First-principles data

crystal & symmetry & system & functional & remark & result \\
\hline
amorphous In-Ga-Zn oxide (In:Ga:Zn = 2:2:1) & - & O atom (bonded to 3 In; 2.54 Å from the defect) at interstitial H (charge -1; as H on metal; nearest metals Ga at 1.8 Å, In at 2.0 Å, In at 2.7 Å, In at 3.0 Å and Ga at 3.0 Å) & DFT (r2SCAN) & such values missed their lab check; a learned potential made the glass; usually not the lowest form at this charge; the sign means little, as η is near 1 & electric quadrupole coupling constant C_Q of the O-17 nucleus -4.02 MHz; η$_{Q}$ 0.96 \\
AsH$_{3}$ on clean Cu(111) & - & molecular adsorption, coverage 1.14 nm⁻² & RPBE & - & length of the shortest adsorbate-to-surface As-Cu bond 2.49 angstrom \\
fcc Rh(111) / fcc Ir(111) interface & - & layers bottom-up, max. strain 0.6%, close-packed directions parallel & DFT (PBEsol) & the same calculation in r2SCAN missed its lab check; an idealized interface & work of adhesion between the lower Rh and the upper Ir 5.18 J/m² \\
H2O adsorbed on fluorinated hexagonal La2O3(0001), with 15.0 F per nm² & - & molecular adsorption, coverage 0.83 nm⁻² & r²SCAN+rVV10 & one of several forms of this termination; the surface is metastable, as it has a lower form; a bond of the surface opens & substrate deformation energy E$_{def}$,sub 0.23 eV; adsorbate strain energy (distortion/interaction analysis) 0.01 eV; interaction energy of adsorbate and substrate frozen in their adsorbed geometries -1.07 eV; nonlocal correlation contribution to the adsorption energy (dispersion) -0.12 eV; adsorption ΔZPE 0.12 eV; highest harmonic wavenumber of the adsorbate 3759 cm-1 \\
the second transition state in the aqueous cleavage of the Ga-N bond of Ga(OH)2(H2O)-NHGa(OH)2(H2O) (a cluster model of GaN) by oxalic acid & - & 3 further explicit waters, etchant at 1 mol/L, a path on which the metal first binds the new group; at this point: Ga-O forms & ωB97M-V/SMD//B3LYP-D4 & - & Ga(central)–N(leaving) Wiberg index 0.56; IAO-derived charge of the gallium center 1.37 e; leaving-nitrogen IAO charge -0.94 e; Wiberg index for the partially formed Ga-O bond 0.04 \\
monoclinic hafnium(IV) oxide & P2$_{1}$/c, No. 14 & magnesium atom occupying a hafnium lattice site (Mg$_\text{Hf}$), charge -1, spin 1/2, about C1 symmetry, nucleus: O with 3 Hf at 2.04 to 2.18 Å, 2.71 Å from the atom with the most spin & r²SCAN on HSE06 geometries & this charge is never the stable one; in a test radical the isotropic part was over 25% off the all-electron value & isotropic part of the ¹⁷O hyperfine tensor -13.2 MHz; electron–nuclear dipolar coupling constant T for ¹⁷O (A∥ = A$_{iso}$ + 2T) -10.4 MHz \\
low quartz (silicon(IV) oxide) & - & tin atom occupying a silicon lattice site (Sn$_\text{Si}$), total magnetic moment 0 μB for q = 0 and 1 μB for q = -1 & DD-r²SCAN & the same atoms are lower as another defect & mass-weighted displacement ΔQ between charge states 0 and -1 6.61 amu^½ Å; largest atomic displacement between the 0 and -1 charge states 0.84 angstrom \\
a-GaZnO (Ga:Zn = 2:1) & - & Zn atom (neighbours O at 1.89, 1.92, 2.13 and 2.14 Å; H at 1.93 Å; nearest metal Ga at 2.88 Å; 1.93 Å from the defect) at interstitial H (charge 0; as H on metal; nearest metals Zn at 1.8 Å, Zn at 1.9 Å, Zn at 2.8 Å, Zn at 3.1 Å and Ga at 3.3 Å) & HSE06 on r²SCAN geometries & a learned potential made the glass; the isotropic part lacks core polarization; this form is never the stable one in HSE06 & ⁶⁷Zn Fermi contact coupling constant -42.5 MHz; principal ⁶⁷Zn HFCC (smallest in magnitude) -36.3 MHz; ⁶⁷Zn hyperfine tensor eigenvalue of second-largest magnitude -41.6 MHz; zinc-67 principal hyperfine parameter A of largest magnitude -49.7 MHz \\
Si-doped monoclinic ZrO$_{2}$ (P21/c) with 6.25% of cation sites substituted & - & in-plane lattice fixed to the polar phase's (001) plane at 0% biaxial strain, most stable orientation of this phase, one Zr$_{30}$Si$_{2}$O$_{64}$ special quasirandom structure & r²SCAN+rVV10 & - & average dynamical charge of Si, Born (transverse) 3.82 e; average dynamical charge of Zr, Born (transverse) 5.28 e; average dynamical charge of O, Born (transverse) -2.60 e \\
the gas-phase ion-pair formation e⁻ + HfOBr → HfBr⁺ + O⁻ + e⁻ & - & - & PBE0-D3(BJ)//ωB97X-D3(BJ) & not checked against measurements & 0 K thermochemical limit for the reaction 13.06 eV \\
C at O's lattice site in an m-HfO$_{2}$(010) stack between TiN(001) electrodes, excess O 3.7 nm⁻² & - & 2.2 Å from the outermost atomic plane of the electrode at interface 1, coordinated by 2 Hf and 1 Ti, 9.4×10¹³ cm⁻² & DFT (r2SCAN) & one site in one model & number of electrons transferred from the defect to the electrode (Bader) -0.46; shortest bond length of the C atom, to Ti 1.88 angstrom; net Bader charge of the C atom -1.78 e \\
germanium (Ge) & - & antimony–sulfur complex (Sb$_\text{Ge}$–S$_\text{Ge}$), at the measured lattice, charge +1, C3v symmetry, atom: the defect's S, with 3 Ge as neighbours & DFT (r2SCAN) & - & on-site IFC along the stiffest principal axis (rest of the lattice fixed) 8.58 eV/Å²; on-site force constant along the intermediate principal axis (all other atoms fixed) 8.56 eV/Å²; smallest eigenvalue of the on-site force-constant matrix with all other atoms held fixed 3.28 eV/Å² \\
elemental silicon (Si) & - & tin–bismuth complex (Sn$_\text{Si}$–Bi$_\text{Si}$), charge +1, atom: Si with 3 Si at 2.33 to 2.34 Å and 1 Bi at 2.61 Å, 2.6 Å from the defect & PBEsol ΔSCF on r²SCAN geometries & such values missed their lab check; one k-point can split like atoms by about 0.3 eV; the frozen core may make Si's shifts 10 to 20% too large & change in silicon 2p binding energy from its perfect-crystal value 0.45 eV \\
Ta(110) with 3.3 Cl/nm² on the terrace & - & etch step *TaCl3 + *Cl → TaCl4(g) (the Ta is an adatom, and takes Cl from the terrace), 1.23 nm² supercell & RPBE//r²SCAN+rVV10 & not checked against measurements; the open-shell product is less sure & overall energy barrier, desorption included (largest energy rise from any state to any later state) 2.68 eV \\
amorphous Ga2O3 & - & O atom (bonded to 3 Ga; 3.01 Å from the defect) at an O vacancy holding one H (charge -1; as H on metal; the missing O was bonded to 3 Ga; nearest metals Ga at 1.3 Å, Ga at 1.8 Å, Ga at 2.5 Å, Ga at 3.0 Å and Ga at 3.1 Å) & LAK on r²SCAN geometries & such values missed their lab check; a learned potential made the glass; metals trap two of the electrons, and in HSE06 such forms are almost never as stable as charge +1 & electric quadrupole coupling constant C_Q of the O-17 nucleus 5.35 MHz \\
rhodium vacancy defect at the (100)-oriented surface of CsCl-type RhAl terminated by aluminum atoms & - & unreconstructed surface, lowest-energy termination & RPBE & the same calculation in r2SCAN missed its lab check on pure metals' adatoms; uses lower magnetic states in which it wasn't relaxed; this ideal face wouldn't be stable in equilibrium & E$_{m}$ 0.94 eV \\